Calculated properties

Calculations on natrochalcite-type NaH3Co2Mo2O10 with HSE06 hybrid DFT yield a calculated maximum gap around the Fermi energy of 4.015 eV, a calculated highest occupied to lowest unoccupied eigenvalue gap of 4.015 eV and a maximum local spin moment of 2.710 Bohr magnetons.
Calculations on ScAgAs2(101) (P4/nmm, No. 129) (d_slab = 10.7 Å) with HSE06 hybrid DFT yield a calculated E_gap of 0.00 eV.
With DFT (PBEsol), we obtain for Cs3La3Te5S (Cm, No. 8) a formation energy per atom of -1.52 eV atom⁻¹.
With r2SCAN+rVV10, we obtain for Sn2Ge2STe3 (Pm, No. 6) a direction-averaged hole mass m_h (harmonic mean) of 0.290 mₑ.